First-principles data

| Formula | Space group | Functional | Result |
|---|---|---|---|
| Sc5MgIn6 intermetallic | Immm, No. 71 | r²SCAN | 3d-projected electron count per Sc site in the occupied bands 1.9; centroid of the occupied Sc 3d PDOS (EF = 0) -1.46 eV; 5s-projected electron count per In site in the occupied bands 1.2; centroid of the occupied In 5s PDOS (EF = 0) -5.89 eV; 5p-projected electron count per In site in the occupied bands 2.5; centroid of the occupied In 5p PDOS (EF = 0) -2.64 eV |
| lanthanum nickel palladium antimonide (LaNiPdSb2) | P4/nmm, No. 129 | r²SCAN | ε2^inter(3 eV) 11; ε2^inter(5 eV) 9.3 |
| H2O6P2Zr | P-3, No. 147 | r2SCAN+rVV10 | mean Bader basin volume V_Bader of Zr 10.0 Å^3; mean Bader basin volume V_Bader of H 9.1 Å^3; mean Bader basin volume V_Bader of P 3.6 Å^3; mean Bader basin volume V_Bader of O 16.7 Å^3 |
| lithium aluminum osmium oxide (Li4AlOsO6) | C2, No. 5 | r²SCAN | volume per atom 8.6 Å³/atom |
| rubidium zirconium fluoride (Rb5Zr4F21) | P21, No. 4 | r²SCAN | mean Bader basin volume V_Bader of Rb 25.7 Å^3; mean Bader basin volume V_Bader of Zr 9.7 Å^3; mean Bader basin volume V_Bader of F 15.6 Å^3 |
| Co4Pt3 | I4/mmm | r²SCAN | 11 component of the elastic stiffness tensor in Voigt notation 432 GPa; 12 component of the elastic stiffness tensor in Voigt notation 115 GPa; 13 component of the elastic stiffness tensor in Voigt notation 205 GPa; 33 component of the elastic stiffness tensor in Voigt notation 236 GPa; 44 component of the elastic stiffness tensor in Voigt notation 124 GPa; 66 component of the elastic stiffness tensor in Voigt notation 70.5 GPa |
| Mn2Fe2Ru intermetallic | C2/m, No. 12 | r²SCAN | mean atoms-in-molecules (AIM) charge on Mn 0.43 e; mean atoms-in-molecules (AIM) charge on Fe -0.03 e; mean atoms-in-molecules (AIM) charge on Ru -0.80 e |
| C18H16 | C2/c, No. 15 | r2SCAN+rVV10 | electron effective mass 2.70 mₑ |
| C6H9BrN4O | P-1, No. 2 | r2SCAN+rVV10 | effective electron mass along a direction 3° from [010] 1.6 mₑ; me* (10° from [100]) 2.7 mₑ |
| GeLa4NSb | Cmcm, No. 63 | r2SCAN+rVV10 | density of states at the Fermi level 0.54 per eV per atom |
| TiAuZnGa | Pmmm | r²SCAN | volume per atom 15.6 Å³/atom |
| Sc2Rh3Au3 intermetallic | Pmmm, No. 47 | r²SCAN | ε2^inter(0.5 eV) 49; ε2^inter(0.75 eV) 25; ε2^inter(1 eV) 14; ε2^inter(1.25 eV) 18; ε2^inter(1.5 eV) 21; ε2^inter(2 eV) 36 |